Calculations on Ni14SiV (space group No. 47) with DFT-r2SCAN yield a density ρ of 8.77 g/cc, a formation energy ΔE_cp relative to the most competing phases of 64 meV atom⁻¹, a cohesive energy per atom of 4.76 eV/atom and a DOS at the Fermi level of 1.12 per eV per atom.
With r2SCAN+rVV10, we obtain for NaLiV2Mo2O12 (space group C2/m) a density ρ of 3.90 g/cc, a formation energy ΔE_cp relative to the most competing phases of 79 meV atom⁻¹, a cohesive energy per atom of 5.54 eV/atom and a DOS at the Fermi level of 0.25 per eV per atom.
With r2SCAN+rVV10, we obtain for AgKO4Sc2 (space group No. 164) a density ρ of 4.61 g/cc and a cohesive energy per atom of 5.79 eV/atom.
With r2SCAN+rVV10, we obtain for As12CsSc18Te9 (space group No. 189) a density ρ of 4.81 g/cc, a formation energy ΔE_cp relative to the most competing phases of 60 meV atom⁻¹, a cohesive energy per atom of 4.90 eV/atom and a DOS at the Fermi level of 0.32 per eV per atom.
Calculations on Ni3Si (space group No. 82) with DFT-r2SCAN yield a density ρ of 7.80 g/cc, a formation energy ΔE_cp relative to the most competing phases of 82 meV atom⁻¹, a cohesive energy per atom of 4.99 eV/atom and a DOS at the Fermi level of 0.63 per eV per atom. In the lab, Ni3Si (Pm-3m) shows a density of 7.857 g/cm³ (X-ray).
With DFT-r2SCAN, we obtain for Al3VO6 (space group R3) a density ρ of 4.24 g/cc, a formation energy ΔE_cp relative to the most competing phases of 42 meV atom⁻¹ and a cohesive energy per atom of 6.35 eV/atom.
Calculations on PdZn3 (space group No. 139) with DFT-r2SCAN yield a density ρ of 9.05 g/cc, a formation energy ΔE_cp relative to the most competing phases of -11 meV atom⁻¹, a cohesive energy per atom of 2.50 eV/atom and a DOS at the Fermi level of 0.20 per eV per atom.
With DFT-r2SCAN, we obtain for BaCa4InPt2 (space group No. 140) a density ρ of 5.65 g/cc, a formation energy ΔE_cp relative to the most competing phases of 56 meV atom⁻¹, a cohesive energy per atom of 3.73 eV/atom and a DOS at the Fermi level of 0.44 per eV per atom.
With r2SCAN+rVV10, we obtain for Na3VSe4 (space group I-42m) a density ρ of 3.01 g/cc and a cohesive energy per atom of 3.39 eV/atom.
With DFT-r2SCAN, we obtain for ordered HfNI0.5Br0.5 (space group No. 11) a density ρ of 6.90 g/cc, a formation energy ΔE_cp relative to the most competing phases of -3 meV atom⁻¹ and a cohesive energy per atom of 5.94 eV/atom.
Calculations on C8Hf7W (space group No. 225) with DFT-r2SCAN yield a density ρ of 13.09 g/cc, a formation energy ΔE_cp relative to the most competing phases of 24 meV atom⁻¹, a cohesive energy per atom of 8.04 eV/atom and a DOS at the Fermi level of 0.20 per eV per atom.
With r2SCAN+rVV10, we obtain for C5Si3 (space group No. 215) a density ρ of 3.28 g/cc, a formation energy ΔE_cp relative to the most competing phases of 394 meV atom⁻¹ and a cohesive energy per atom of 6.47 eV/atom.
With r2SCAN+rVV10, we obtain for GaAl3Sb4 (space group R3m) a density ρ of 4.56 g/cc, a formation energy ΔE_cp relative to the most competing phases of 1 meV atom⁻¹ and a cohesive energy per atom of 3.40 eV/atom.
Calculations on Li3O12V4 (space group No. 2) with r2SCAN+rVV10 yield a density ρ of 3.69 g/cc, a formation energy ΔE_cp relative to the most competing phases of 76 meV atom⁻¹ and a cohesive energy per atom of 5.51 eV/atom.
With DFT-r2SCAN, we obtain for GeMgO6Y2 (space group No. 14) a density ρ of 5.62 g/cc, a formation energy ΔE_cp relative to the most competing phases of -8 meV atom⁻¹ and a cohesive energy per atom of 6.22 eV/atom.
With rev-vdW-DF2, we obtain for cubic GeTe (space group Fm-3m) a density ρ of 6.16 g/cc and a formation energy ΔE_cp relative to the most competing phases of 15 meV atom⁻¹. Measurements on GeTe (Fm-3m) find a density of 6.14 g/cm³ (halite).
With r2SCAN+U, we obtain for Sr4Ti5O14 (space group C2/m) a density ρ of 4.94 g/cc.
Calculations on Al2Li2O9Ta2 (space group No. 165) with DFT-r2SCAN yield a density ρ of 6.28 g/cc, a formation energy ΔE_cp relative to the most competing phases of 117 meV atom⁻¹ and a cohesive energy per atom of 6.41 eV/atom.
With r2SCAN+rVV10, we obtain for AlBr3Nd3 (space group No. 221) a density ρ of 5.39 g/cc, a formation energy ΔE_cp relative to the most competing phases of -8 meV atom⁻¹ and a DOS at the Fermi level of 0.17 per eV per atom.
Calculations on Y4Al3Cr3F30 (space group R-3) with DFT-r2SCAN yield a density ρ of 3.53 g/cc, a formation energy ΔE_cp relative to the most competing phases of 38 meV atom⁻¹ and a cohesive energy per atom of 5.45 eV/atom.
With DFT-r2SCAN, we obtain for C2Hg2SiTi4 (space group No. 194) a density ρ of 8.13 g/cc, a formation energy ΔE_cp relative to the most competing phases of 40 meV atom⁻¹, a cohesive energy per atom of 5.08 eV/atom and a DOS at the Fermi level of 0.34 per eV per atom.
Calculations on AlTaW2 (space group No. 129) with DFT-r2SCAN yield a density ρ of 14.68 g/cc, a formation energy ΔE_cp relative to the most competing phases of 145 meV atom⁻¹, a cohesive energy per atom of 6.91 eV/atom and a DOS at the Fermi level of 0.82 per eV per atom.
With DFT-r2SCAN, we obtain for AlLa4N3 (space group No. 107) a density ρ of 6.25 g/cc, a formation energy ΔE_cp relative to the most competing phases of 31 meV atom⁻¹, a cohesive energy per atom of 5.45 eV/atom and a DOS at the Fermi level of 0.37 per eV per atom.
Calculations on ZnSeO4 (space group Pnma) with r2SCAN+rVV10 yield a density ρ of 4.72 g/cc, a formation energy ΔE_cp relative to the most competing phases of -42 meV atom⁻¹ and a cohesive energy per atom of 3.71 eV/atom.
With DFT-r2SCAN, we obtain for PbLaRhTiO6 (space group Pc) a density ρ of 8.05 g/cc and a cohesive energy per atom of 5.84 eV/atom.
With r2SCAN+rVV10, we obtain for I12NaPtSc6 (space group No. 148) a density ρ of 5.03 g/cc, a formation energy ΔE_cp relative to the most competing phases of 6 meV atom⁻¹ and a cohesive energy per atom of 3.87 eV/atom.
Calculations on Ge2Ni3Sn (space group No. 71) with DFT-r2SCAN yield a density ρ of 8.25 g/cc, a formation energy ΔE_cp relative to the most competing phases of 14 meV atom⁻¹, a cohesive energy per atom of 4.39 eV/atom and a DOS at the Fermi level of 0.32 per eV per atom.
Calculations on Bi2CsKNb2O12W (space group No. 5) with DFT-r2SCAN yield a density ρ of 5.65 g/cc, a formation energy ΔE_cp relative to the most competing phases of 73 meV atom⁻¹ and a cohesive energy per atom of 5.47 eV/atom.
With r2SCAN+rVV10, we obtain for Ta2Mo2O11 (space group R-3m) a density ρ of 5.30 g/cc, a formation energy ΔE_cp relative to the most competing phases of 16 meV atom⁻¹ and a cohesive energy per atom of 6.56 eV/atom.
With r2SCAN0, we obtain for F48In8LaSc7 (space group No. 148) a density ρ of 3.71 g/cc and a formation energy ΔE_cp relative to the most competing phases of 19 meV atom⁻¹.
With DFT-r2SCAN, we obtain for Cr3FeLi2O8 (space group No. 12) a density ρ of 4.26 g/cc, a formation energy ΔE_cp relative to the most competing phases of 51 meV atom⁻¹, a cohesive energy per atom of 5.09 eV/atom and a DOS at the Fermi level of 0.29 per eV per atom.
With DFT-r2SCAN, we obtain for tetragonal Ba2Cu3O6Y a density ρ of 6.13 g/cc, a formation energy ΔE_cp relative to the most competing phases of -14 meV atom⁻¹ and a cohesive energy per atom of 5.21 eV/atom. Experimentally, Ba2Cu3O6Y (P4/mmm) has a density of 6.19 g/cm³ (tetragonal oxygen-defect perovskite, single crystal, X-ray density from cell, single-crystal X-ray diffraction).